Simulation summary

1. ZrTe3 (P21/m): LAK DOS within ~0.4 eV of E_F 0.280 states/eV per atom
2. VGa2Al8 (P-1, No. 2), (001) face, 13.9 Å thick: r²SCAN work function 4.36 eV
3. YScSn (P4/nmm), (100) surface, 10.9 Å film: GGA-PBEsol surface energy per unit area 1.36 J m-2
4. PtCu6 (I4/mmm, No. 139): PET-OMat-S (machine-learned potential) (remark: without LO-TO splitting) highest optical phonon frequency at Γ 244 cm-1
5. HfZrN (P3m1, No. 156), (11-20) face, 8.1 Å thick: r²SCAN+SOC DOS within ~0.2 eV of E_F 0.632 states/eV per atom
6. Hf2Ni2Au (P4/mbm, No. 127), (100) face, 10.4 Å thick: MS-PBEl (remark: doubtful: it includes the strain energy of another functional's geometry) surface energy per unit area 2.15 J m-2
7. ZrMn2B2 (I4/mmm, No. 139), (100) face, 11.8 Å thick: HSE (remark: doubtful: it includes the strain energy of another functional's geometry) surface energy per unit area 1.90 J m-2
8. vysotskite (palladium sulfide) (P42/m, No. 84), Mo replacing Pd (site 3 of 3), on 1 of 16 sublattice sites: GAM computed energy separation between the highest filled and lowest empty states 0.000 eV
9. Si11C (Pmm2, No. 25), neutral Si interstitial, 48-atom supercell, Si-rich conditions: DFT-LDA (remark: doubtful: it includes the strain energy of another functional's geometry) formation energy 1.07 eV
10. Lu4Hf3O12 (P-1, No. 2), (110) face, 7.8 Å thick: GGA-PBEsol EA 2.30 eV
11. Hf3Zr2S5Se5 (Cm, No. 8), ultrathin sheet, 1 layer thick: rev-vdW-DF2 hole conductivity effective mass (directional harmonic mean) 0.197 m₀
12. LaY3Au2 (P4/mmm, No. 123): MACE-MPA-0 (machine-learned potential) elastic stiffness coefficient c44 28.09 GPa, Poisson's ratio (Voigt–Reuss–Hill average) 0.284, longitudinal sound speed in the polycrystalline material 3.275 km s⁻¹, shear sound speed (polycrystalline) 1.799 km s⁻¹, Debye temperature derived from elastic moduli 198.0 K